gaseous C2F5Cl, name: chloropentafluoroethane / G0W0@ωB97X-D3(BJ)//ωB97X-D3(BJ) (remark: not checked against measurements) / BE of occupied level 9 (levels counted from the highest, degeneracies grouped): 20.4 eV / BE of occupied level 10 (levels counted from the highest, degeneracies grouped): 21.3 eV / BE of occupied level 11 (levels counted from the highest, degeneracies grouped): 21.6 eV / BE of occupied level 12 (levels counted from the highest, degeneracies grouped): 23.3 eV / BE of occupied level 13 (levels counted from the highest, degeneracies grouped): 25.6 eV / BE of occupied level 14 (levels counted from the highest, degeneracies grouped): 27.7 eV